Computed values

HSE12s gives Ba₄Mg₂PdAuSn₄ in Imm2 a density of states within about 0.4 eV of the Fermi level of 0.693 states/eV per atom.